Computed values

* SiS, neutral S vacancy in a sheet, 48-atom cell, Si-rich: HSE (remark: doubtful: it includes the strain energy of another functional's geometry) energy of formation 1.36 eV
* Hf₂Ti₃C₂N₃ (Imm2), neutral Vac_N defect (site 2 of 3), vs. pure elements, 50 atoms/cell: PET-OMat-S (machine-learned potential) energy of formation 2.81 eV
* PtGeTe (Pca21), (010) surface, 12.6 Å film: HSE computed energy band gap 0.24 eV
* GaPtU (P6̄2m): DFT-LDA near-Fermi-level density of states (DOS, window half-width ≈ 0.4 eV) 1.874 states/eV per atom, spin polarization near the Fermi level 63.39 %, largest atomic spin magnetic moment 1.671 Bohr magnetons